DFT results

When the (10-11) facet of hexagonal BaMg3 (P63/mmc) (8.2 Å thin film) is calculated with r2SCAN+rVV10, the work function is 3.0 eV. When the (001) surface of BaAuGa2 (Cmcm) (14.4 Å film) is calculated with PBEsol, the work function is 3.3 eV. We ran SOGGA on the (110) surface of LaAuCuGa2 (P4/nmm) (8.7 Å film) and found that its work function is 3.9 eV. We ran PBEsol on the (111) surface of Te (Pm-3m) (9.1 Å film) and found that its work function is 4.5 eV. When Te (P3121) is measured, the work function is 4.73 eV (approximate, photoelectric threshold). We ran SOGGA on the (11-20) surface of Zr4Sb2AsP (P-3m1) (9.6 Å film) and found that its work function is 3.9 eV. When the (11-20) facet of trigonal CoAg3Cu2 (P3m1) (4.1 Å thin film) is calculated with PBEsol, the work function is 4.5 eV. When the (001) surface of Sr2Au (Pnnm) (9.0 Å film) is calculated with r2SCAN+SOC, the work function is 2.6 eV. When the (100) surface of In4GeS3 (I4/mmm) (5.6 Å film) is calculated with HSE06 (remark: doubtful), the work function is 4.4 eV. When the (001) facet of orthorhombic W2Mo (Cmcm) (6.7 Å thin film) is calculated with r²SCAN, the work function is 4.9 eV. When the (11-20) facet of hexagonal Ru2CoCu (P-6m2) (6.5 Å thin film) is calculated with LDA, the work function is 4.5 eV. We ran LDA on the (110) facet of tetragonal ordered Hf0.25Zr0.25Ti0.5N (P4mm) (4.4 Å thin film) and found that its work function is 2.5 eV. We ran HSE06 on the (110) facet of orthorhombic IrRh3 (Pmmm) (4.4 Å thin film) and found that its work function is 5.3 eV.